{"formula": "H2O(ads) on clean Au(111)", "case": "intact molecule, surface coverage 0.86 nm^-2", "xc": "r²SCAN+rVV10", "remark": "the real surface's reconstruction is left out", "shortest interfacial O-Au bond, adsorbate O to substrate Au [Å]": 2.64, "largest change in oxygen-hydrogen bond length on adsorption [Å]": 0.005}